Computed values

Task: estimate the DFT-HSE06 result for a Ti_Ga^0 center (next to 1 Cu, 3 Ga and 7 Ti) in Ti3CuGa3 intermetallic in C2/m, No. 12 (42-atom cell).
Answer: electronic DOS in a window of about ±0.4 eV centered on the Fermi energy 0.490 states/eV per atom

Task: estimate the DFT-HSE06 result for the (110) surface of LiScIrSb in F-43m (9.0 Å film) (remark: doubtful: it includes the strain energy of another functional's geometry).
Answer: surface energy per unit area 1.2 J/m²

Task: estimate the DFT-r2SCAN result for the (11-20) ordered YTe0.5S0.5 surface in P63/mmc, No. 194 (6.0 Å film).
Answer: electronic DOS in a window of about ±0.2 eV centered on the Fermi energy 0.511 states/eV per atom

Task: estimate the DFT-HSE06 result for a Co_Ni center in Ti4NiCu intermetallic in P4/mmm, No. 123 (1 in 4) (remark: doubtful: it includes the strain energy of another functional's geometry).
Answer: ΔE_sub 0.5 eV

Q: What does DFT-PBEsol give for YCoBN in P4/nmm, No. 129?
A: The electronic DOS in a window of about ±0.4 eV centered on the Fermi energy is 0.350 states/eV per atom.

Q: What does PBEsol+DMFT give for a substitutional vanadium impurity at the Ti site in chromium titanium tantalum carbide Cr2TiTa2C5 in R3m, No. 160 (1 in 4) (remark: not the ground state)?
A: The max. long-lived d moment (PM state) is 1.511 Bohr magnetons and the largest unscreened (instantaneous) d-shell local moment is 2.336 Bohr magnetons.

Task: estimate the PBEsol+SOC result for a Ti_Sc center (4-fold site) in calcium magnesium scandium oxide CaMgSc4O8 in R3m, No. 160 (1 in 16).
Answer: M_tot per cell 0.998 Bohr magnetons, highest spin moment of any atom 0.676 Bohr magnetons and highest atom-resolved orbital moment mL in absolute value 0.019 Bohr magnetons

Q: What does DFT-r2SCAN give for the (0001) surface of Ir3Rh intermetallic in P63/mmc, No. 194 (6.6 Å film)?
A: The surface energy per unit area is 2.5 J/m².

Task: estimate the MS-PBEl result for an Au_Ag center in silver telluride Ag3Te in Pm-3m, No. 221 (1 in 24).
Answer: electronic DOS in a window of about ±0.4 eV centered on the Fermi energy 0.228 states/eV per atom

Task: estimate the DFT (LDA) result for the (11-20) surface of Al2PAs in P-6m2 (10.9 Å film) (remark: doubtful: it includes the strain energy of another functional's geometry).
Answer: surface energy per unit area 1.1 J/m²

Task: estimate the DFT-r2SCAN result for Tl5Cl3Br2 in C2/m.
Answer: reciprocal of the direction-averaged inverse hole effective mass 0.532 m_0

Task: estimate the DFT-PBEsol result for a Lu_Ca center in calcium cobalt boride CaCo3B2 in P6/mmm, No. 191 (1 in 6).
Answer: electronic DOS in a window of about ±0.4 eV centered on the Fermi energy 0.525 states/eV per atom

Task: estimate the r2SCAN-L result for BiRu2AlO6 in R3.
Answer: electronic DOS in a window of about ±0.4 eV centered on the Fermi energy 0.446 states/eV per atom, electron spin polarization in an energy window around EF -70.56 % and highest spin moment of any atom 0.893 Bohr magnetons

Task: estimate the DFT-HSE06 result for the (010) surface of V5Ni in Cmmm (18.1 Å film) (remark: doubtful: it includes the strain energy of another functional's geometry).
Answer: surface energy per unit area 3.2 J/m²

Task: estimate the DFT-r2SCAN result for a S_Se center (next to 2 Sn and 1 V) in a sheet of vanadium tin selenide VSnSe4 (6.25% S).
Answer: electron work function 6.0 eV

Task: estimate the r2SCAN+SOC result for the (110) cubic HgF2 surface (15.7 Å film).
Answer: E_vac − E_CBM 6.1 eV